Relaxed structures from a DFT study of tricarbonyl(2,3-dimethylbutadiene)ruthenium adsorbed on β-Si3N4(0001) with 6.0 NH2 and 6.0 NH per nm²

They can include metastable forms and reference structures, such as a clean host or a free molecule. Learned potentials proposed many of the starting structures, and made any amorphous part.

A slab (C9H55N69O3RuSi45), relaxed in r2SCAN+rVV10 with the first 60 atoms held:
182
Lattice="13.1581 0 0 -6.5791 11.3953 0 0 0 30" pbc="T T F"
H 10.907 0.976 5
H 6.859 1.361 5
H 1.971 1.461 5
H 4.328 4.775 5
H 0.28 5.159 5
H 8.55 5.26 5
H -2.251 8.573 5
H 6.859 8.957 5
H 1.971 9.058 5
H 4.546 1.866 5.36
H -0.657 2.727 5.36
H 9.268 3.005 5.359
H -2.033 5.664 5.36
H 5.922 6.525 5.36
H 2.689 6.803 5.359
H 4.546 9.463 5.36
H -0.657 10.323 5.36
H -3.89 10.602 5.359
N 8.772 0 6.197
Si 10.487 0.212 6.197
Si 7.731 1.379 6.197
Si 1.52 2.207 6.197
N -0.203 2.392 6.197
N 4.609 2.426 6.197
N 8.752 2.779 6.197
N 2.193 3.798 6.197
Si 3.908 4.011 6.197
Si 1.152 5.177 6.197
Si 8.099 6.006 6.197
N -1.97 6.225 6.197
N 6.376 6.191 6.197
N 2.173 6.577 6.197
N -4.386 7.597 6.197
Si -2.672 7.809 6.197
Si 7.731 8.975 6.197
Si 1.52 9.804 6.197
N -0.203 9.989 6.197
N 4.609 10.023 6.197
N -4.406 10.375 6.197
N 4.386 0 7.649
N 10.985 1.02 7.649
N 1.97 1.372 7.649
N 6.782 1.406 7.649
Si 5.059 1.591 7.649
Si -1.152 2.42 7.649
Si 9.251 3.586 7.649
N -2.193 3.799 7.649
N 4.406 4.818 7.649
N 0.203 5.205 7.649
N 8.549 5.171 7.649
Si -1.52 5.389 7.649
Si 5.427 6.218 7.649
Si 2.672 7.384 7.649
N 4.386 7.597 7.649
N -2.173 8.617 7.649
N 1.97 8.969 7.649
N 6.782 9.003 7.649
Si 5.059 9.188 7.649
Si -1.152 10.017 7.649
Si -3.908 11.183 7.649
N 8.773 0 9.131
Si 10.494 0.2 9.102
Si 7.739 1.39 9.1
Si 1.506 2.208 9.1
N -0.219 2.393 9.093
N 4.617 2.412 9.096
N 8.759 2.793 9.094
N 2.192 3.799 9.13
Si 3.914 3.999 9.103
Si 1.159 5.189 9.103
Si 8.085 6.007 9.103
N -1.961 6.213 9.095
N 6.36 6.19 9.096
N 2.181 6.591 9.095
N -4.386 7.597 9.131
Si -2.664 7.798 9.102
Si 7.738 8.986 9.102
Si 1.506 9.805 9.102
N -0.219 9.988 9.096
N 4.618 10.009 9.096
N -4.398 10.388 9.094
N 10.993 1.003 10.555
N 1.952 1.375 10.553
N 6.795 1.419 10.554
Si 5.075 1.587 10.557
Si -1.166 2.412 10.553
Si 9.247 3.605 10.554
N -2.193 3.802 10.644
N 4.411 4.799 10.559
N 0.217 5.221 10.558
N 8.531 5.177 10.557
Si -1.502 5.388 10.558
Si 5.416 6.205 10.558
Si 2.667 7.4 10.558
N -2.168 8.599 10.558
N 1.953 8.973 10.557
N 6.795 9.015 10.557
Si 5.076 9.183 10.557
Si -1.162 10.004 10.558
Si -3.912 11.197 10.555
N 4.386 -0.001 10.652
N 4.386 7.596 10.65
N -0.161 2.43 11.933
N 4.561 2.45 11.941
N 8.758 2.726 11.933
N 6.421 6.213 11.939
N -2.014 6.251 11.942
N 2.173 6.526 11.941
N -0.156 10.019 11.941
N 4.567 10.05 11.939
N -4.403 10.317 11.937
Si 10.481 0.228 12.019
Si 7.731 1.364 12.011
Si 1.533 2.215 12.008
Si 3.898 4.025 12.025
Si 1.145 5.163 12.024
Si 8.115 6.003 12.023
Si -2.682 7.822 12.021
Si 7.723 8.956 12.02
Si 1.54 9.807 12.02
N 8.777 0 12.18
N 2.194 3.798 12.179
N 8.772 7.594 12.186
H 4.153 1.821 12.63
H 9.508 2.691 12.622
H -0.495 3.115 12.611
H -2.428 5.617 12.625
H 2.928 6.485 12.625
H 6.072 6.875 12.631
H 4.149 9.418 12.622
H -3.643 10.264 12.616
H -0.49 10.701 12.621
N 10.92 1.131 13.426
N 6.737 1.3 13.423
N 2.057 1.358 13.42
N 4.332 4.919 13.437
N 0.153 5.082 13.435
N 8.674 5.172 13.432
N -2.246 8.731 13.428
N 6.727 8.894 13.431
N 2.1 8.978 13.43
H 1.71 0.408 13.475
H 6.072 2.052 13.542
H 11.896 1.352 13.557
H 8.343 4.229 13.578
H 5.311 5.103 13.603
H -0.513 5.824 13.59
H 1.785 8.029 13.572
H -1.266 8.939 13.56
H 6.056 9.636 13.57
H 10.487 0.819 14.284
H 7.272 1.165 14.27
H 1.856 1.871 14.268
H 3.858 4.625 14.279
H 0.645 4.833 14.282
H 8.605 5.711 14.284
H -2.671 8.402 14.284
H 7.214 8.663 14.285
H 2.048 9.518 14.282
H 4.016 0.38 14.687
H -0.984 11.273 15.433
C 4.577 0.207 15.599
H -4.617 11.167 15.716
O 2.273 3.38 16.036
O 6.91 3.44 15.967
C 6.041 2.833 16.403
C 3.156 2.771 16.455
H -4.25 9.657 16.54
C -4.18 10.747 16.621
C -2.738 11.142 16.738
Ru 4.627 1.786 17.155
H -0.013 11.234 17.153
H -4.782 11.053 17.477
C 5.909 0.176 17.945
C -2.037 11.127 17.981
H 6.399 0.303 18.904
C 4.492 2.648 18.855
C -2.681 10.713 19.27
H -3.735 10.982 19.325
H -2.606 9.627 19.383
O 4.431 3.13 19.893
H -2.165 11.164 20.117
